First-principles data

compound, space group, case, functional, result
Al7 Ti6, R-3m, "Al_Ti^0 (16-fold site), simulation box of 52 atoms", HSE06, "near-Fermi-level density of states (DOS, window half-width ≈ 0.4 eV) 0.386 states/eV per atom"
Cr2 Ti1, Fd-3m, -, r2SCAN+rVV10, "near-Fermi-level density of states (DOS, window half-width ≈ 0.4 eV) 0.597 states/eV per atom"
Ga1 Ru4 Zr3, P4/mmm, "Ga_Zr^0 (8-fold site), simulation box of 32 atoms", PBEsol, "near-Fermi-level density of states (DOS, window half-width ≈ 0.4 eV) 0.379 states/eV per atom"
Al6 Ta1 Ti5, Cmmm, "Zr_Ti (next to 8 Al, 1 Ta and 3 Ti), site fraction 1/15", HISS, "near-Fermi-level density of states (DOS, window half-width ≈ 0.4 eV) 0.445 states/eV per atom"
Co7 Ni2 Pd1, P3m1, "Au_Ni (site 1 of 2), Au doping level: 25%", HSE06, "near-Fermi-level density of states (DOS, window half-width ≈ 0.4 eV) 0.281 states/eV per atom; spin polarisation near the Fermi level -20.79 %; M_tot per cell 32 μB; maximum local spin moment 2.307 μB"
Ag1 Au3 Hf1, Amm2, -, r²SCAN, "near-Fermi-level density of states (DOS, window half-width ≈ 0.4 eV) 0.420 states/eV per atom; energy of mixing ΔE_mix (reference states: HfAu4 and HfAg4, both in space group I4/mmm) -28.77 meV per atom"
antiperovskite La3InO, Pm-3m, -, HSE06, "near-Fermi-level density of states (DOS, window half-width ≈ 0.4 eV) 0.509 states/eV per atom"
2H-TaS2, -, "Sn_S, Sn doping level: 25%", r2SCAN+rVV10, "near-Fermi-level density of states (DOS, window half-width ≈ 0.4 eV) 0.538 states/eV per atom"